Computed values

An O atom (bonded to 1 In and 3 Zn; 3.72 Å from the defect) at an O vacancy (charge +2; the missing O was bonded to 1 Ga and 3 Zn; nearest metals Zn at 1.8 Å, Zn at 2.3 Å, Zn at 2.3 Å, Ga at 2.3 Å and Ga at 3.2 Å) in amorphous InGaZnO_x (In/Ga/Zn molar ratio 1/1/4) was studied in DFT (r2SCAN) (remark: not checked against measurements; a learned potential made the glass; includes a lasting rearrangement of the glass; without the cell's charged background, about 0.2 eV higher per unit of positive charge; with the core hole its sign may differ), where its O 1s binding energy shift in the initial-state approximation, relative to the O mean in the pristine film equals 0.60 eV and its initial-state chemical shift of the O 1s XPS binding energy from the same atom's defect-free value equals 0.53 eV.

Within DFT-PBEsol, wurtzite-type GaN with zinc substituted on 12.5% and hafnium on 12.5% of the cation sites (stress-free, one quasi-random Ga36Zn6Hf6N48 cell) (remark: the same calculation in r2SCAN+rVV10 missed its lab check) is found to have a basal-plane high-frequency permittivity ε∞,11, 3 ∥ c of 6.35 and an extraordinary component of the high-frequency dielectric tensor, E ∥ c of 6.66.

gaseous MoH(CO)2 (name: dicarbonylhydridomolybdenum) was studied in ωB97M-V//ωB97X-D3(BJ), where its ground-state spin multiplicity (2S + 1) equals 2.

Within r²SCAN+rVV10//rev-vdW-DF2, splitting of Al(CH3)Br* into co-products AlBr* and CH3* on the (110) face of molybdenum (remark: the same calculation in rev-vdW-DF2 missed its lab check; a bond is so stretched that an adsorbate may be little more than its pieces; the barrier may be far too high, as the path may not begin at the reactant's lowest pose; no saddle, as the path falls straight to the products) is found to have an activation energy along the proposed path, from the adsorbed reactant of 0.77 eV.